HSE06 run on K2CaZrS4 (P2/m) finished: computed minimum direct energy gap = 2.078 eV
PBEsol run on ScPtCu (I4mm) finished: formation energy = -0.72 eV atom⁻¹
LDA run on Ge5Sb3 (Pm-3m) finished: computed band gap = 0.00 eV
HSE06 run on yttrium sulfide (Y2S3) (Fddd) finished: computed minimum direct energy gap = 2.797 eV; vs measured: Y2S3 (monoclinic, P21/m): band gap = 2.58 eV